Task: estimate the r2SCAN+rVV10 result for Ga₂TeSe₂ (I4₁md).
Answer: bulk modulus B0 28 GPa

Q: What does DFT-PBEsol give for HgTi₂N (P6₃/mmc)?
A: The bulk modulus B0 is 162 GPa.

Q: What does DFT-PBEsol give for molybdenum borocarbide (Cmcm)?
A: The bulk modulus B0 is 339 GPa.

Task: estimate the r2SCAN+rVV10 result for SnBa₄S₅ (R3̄m).
Answer: bulk modulus B0 49 GPa

Q: What does DFT-r2SCAN give for BaCa6O(PO4)4 (R-3m)?
A: The bulk modulus B0 is 100 GPa.

Q: What does r2SCAN+U give for anatase titania (I4₁/amd)?
A: The bulk modulus B0 is 198 GPa.
When it is measured, the bulk modulus is 179 GPa (anatase).

Q: What does r2SCAN+rVV10 give for spinel cadmium indate (Fd3̄m)?
A: The bulk modulus B0 is 152 GPa.

Q: What does DFT-r2SCAN give for CdRh₆Si₃As (P6̄m2)?
A: The bulk modulus B0 is 209 GPa.

Q: What does r2SCAN+rVV10 give for Sn2AsTe4 (C2/m)?
A: The bulk modulus B0 is 40 GPa.

Task: estimate the DFT-r2SCAN result for Ta (Im-3m).
Answer: bulk modulus B0 203 GPa
Experiment gives Ta (Im-3m) a bulk modulus of 192 GPa (bcc).

Task: estimate the DFT-r2SCAN result for Al₂ZnPt₅ (Cmmm).
Answer: bulk modulus B0 224 GPa

Q: What does DFT-r2SCAN give for Zn₃MoZr₄ (P4/mmm)?
A: The bulk modulus B0 is 119 GPa.